First-principles data

At the PBEsol level, SnCaTe2 (P4/mmm) shows a shear modulus (Hill average) of 24.67 GPa, a Young's modulus (Hill average) of 62.43 GPa, an elastic constant C11 of 78.43 GPa, an elastic constant C12 of 43.62 GPa and an elastic constant C13 of 9.87 GPa.

According to SevenNet-l3i5 (machine-learned potential), In3GaS3Se3 (R3) has a shear modulus (Hill average) of 10.93 GPa, a Young's modulus (Hill average) of 30.97 GPa, an elastic constant C11 of 94.22 GPa, an elastic constant C12 of 65.47 GPa, an elastic constant C13 of 40.56 GPa and an elastic constant C33 of 84.99 GPa.

According to SevenNet-l3i5 (machine-learned potential), YCo2SiAs (I4mm) has a shear modulus (Hill average) of 55.85 GPa, a Young's modulus (Hill average) of 147.1 GPa, an elastic constant C11 of 214.9 GPa, an elastic constant C12 of 82.24 GPa, an elastic constant C13 of 105.0 GPa and an elastic constant C33 of 191.7 GPa.

According to rVV10, SnTiS2Se2 (P-3m1) has a shear modulus (Hill average) of 17.66 GPa, a Young's modulus (Hill average) of 45.58 GPa, an elastic constant C11 of 106.9 GPa, an elastic constant C12 of 29.22 GPa, an elastic constant C13 of 15.19 GPa and an elastic constant C33 of 38.38 GPa.

According to PBEsol, VNbLa2O8 (I-4m2) has a shear modulus (Hill average) of 34.16 GPa, a Young's modulus (Hill average) of 93.37 GPa, a highest zone-centre vibration of the computed cell of 874.3 cm⁻¹, an energy of mixing from LaVO4 and LaNbO4 in the I41/amd structure of 2.089 meV/atom, a Poisson's ratio (Hill average) of 0.367 and a longitudinal speed of sound in a polycrystal of 5.761 km/s.

At the PBEsol level, ZnHgMg2Se4 (Pmm2) shows a shear modulus (Hill average) of 17.03 GPa, a Young's modulus (Hill average) of 46.06 GPa, a highest zone-centre vibration of the computed cell of 286.6 cm⁻¹, a Poisson's ratio (Hill average) of 0.352, a longitudinal speed of sound in a polycrystal of 3.839 km/s and a transverse speed of sound in a polycrystal of 1.832 km/s.

According to SevenNet-0 (machine-learned potential), Al2PtMo5 (P-4m2) has a shear modulus (Hill average) of 75.17 GPa, a Young's modulus (Hill average) of 205.2 GPa, an elastic constant C11 of 425.2 GPa, an elastic constant C12 of 173.1 GPa, an elastic constant C13 of 147.9 GPa and an elastic constant C33 of 489.1 GPa.

According to PET-OMAD-S (machine-learned potential), NbRuGe (P-6m2) has a shear modulus (Hill average) of 75.69 GPa, a Young's modulus (Hill average) of 202.5 GPa, an elastic constant C11 of 353.6 GPa, an elastic constant C12 of 202.4 GPa, an elastic constant C13 of 106.8 GPa and an elastic constant C33 of 343.8 GPa.

At the PET-OMat-S (machine-learned potential) level, In5P4As (I-4) shows a shear modulus (Hill average) of 30.31 GPa, a Young's modulus (Hill average) of 76.99 GPa, an elastic constant C11 of 89.46 GPa, an elastic constant C12 of 35.15 GPa, an elastic constant C13 of 42.71 GPa and an elastic constant C33 of 82.47 GPa.

According to PET-MAD-S 1.6+D3(BJ) (machine-learned potential), Zn2GeSeS3 (Cm) has a shear modulus (Hill average) of 26.34 GPa, a Young's modulus (Hill average) of 66.64 GPa, a Poisson's ratio (Hill average) of 0.265, a longitudinal speed of sound in a polycrystal of 4.449 km/s, a transverse speed of sound in a polycrystal of 2.515 km/s and an elastic Debye temperature of 299.2 K.

At the AM05 level, Ga2InSb3 (Imm2) shows a shear modulus (Hill average) of 27.72 GPa, a Young's modulus (Hill average) of 69.56 GPa, a Poisson's ratio (Hill average) of 0.255, a Vickers hardness (empirical estimate) of 4.186 GPa, a longitudinal speed of sound in a polycrystal of 3.908 km/s and a transverse speed of sound in a polycrystal of 2.242 km/s.

According to PET-OMat-S (machine-learned potential), Pd3V2 (I4/mmm) has a shear modulus (Hill average) of 77.92 GPa, a Young's modulus (Hill average) of 203.9 GPa, an elastic constant C11 of 328.6 GPa, an elastic constant C12 of 76.66 GPa, an elastic constant C13 of 126.7 GPa and an elastic constant C33 of 279.9 GPa.